Calculated properties

## tetragonal ScGeSbO6 (P42nm, tetragonal), N_O, Wyck. 4c, x/a = 0.18, y/b = 0.18, z/c = 0.49
r²SCAN with HSE06 band edges results
unpaired electrons (charge 0): 1
unpaired electrons (charge -1): 0.00